At the ωB97M-V/SMD//B3LYP-D4 with no outer waters level, aqueous-phase [Ga(C6H5N3)(H2O)5]3+ (octahedral, singlet, ligand bound by 1 ring N, protonated at ring N; ligand, in any protonation state: benzotriazole) shows a Ga–N(ring) Wiberg bond index of 0.47, a smallest Wiberg bond order among the Ga–OH2 bonds of 0.39 and a maximum Ga–OH₂ Wiberg bond index of 0.40.

According to PBE0-D3(BJ), the gas-phase reaction InMe2(dmp) + NH3 → InMe2(NH2) + NMe2Pr (dmp: 3-dimethylaminopropyl) has a magnitude of the imaginary vibrational frequency at the first-order saddle point of 1419 cm-1, a breaking N-H bond length in the transition state of 1.255 Å, a breaking In-C bond length in the transition state of 2.797 Å, a length of the incipient C-H bond at the first-order saddle point of 1.476 Å and a length of the incipient In-N bond at the first-order saddle point of 2.234 Å.

At the DFT-r2SCAN level, an O atom (bonded to 2 Ga and 1 Zn at 1.83 to 2.05 Å) (the lower in coupling of 2 such) in amorphous Ga-Zn oxide (Ga:Zn = 1:1) (defect-free, quenched sample 1) (remark: such values missed their lab check; a learned potential made the glass) shows a ¹⁷O quadrupolar coupling constant C_Q of 4.92 MHz and an electric field gradient asymmetry parameter of 0.21.

At the LAK on r²SCAN geometries level, an O atom (bonded to 1 In and 3 Zn; 3.57 Å from the defect) at an O vacancy (charge +2; the missing O was bonded to 1 Ga and 3 Zn; nearest metals Ga at 2.1 Å, Zn at 2.2 Å, Zn at 2.3 Å, Zn at 2.7 Å and Zn at 3.2 Å) in amorphous 2:1:2 indium-gallium-zinc oxide (remark: such values missed their lab check; a learned potential made the glass; includes a lasting rearrangement of the glass) shows a ¹⁷O quadrupolar coupling constant C_Q of -2.22 MHz.